DFT results

DFT-r2SCAN gives rhombohedral As4 Ba1 Mg6 O17 [R-3m] a net magnetic moment of 0.00 μB per atom. DFT-r2SCAN gives interstitial zinc (Zn_i) in rhombohedral Al2 C3 V5 [R-3m] a binding energy of one added Zn atom of -2.99 eV, a voltage for one added Zn atom of -1.49 V, a volume that one added Zn atom takes up of 12.9 Å³ and a change of the cell's net moment with one Zn atom added of 0.00 μB.